Simulation summary

cubic LuPo (Fm-3m, no. 225), (110) face, 6.5 Å thin film by HSE06 (remark: doubtful) → mean density of states in a window of roughly ±0.2 eV centred on EF 0.697 states/eV per atom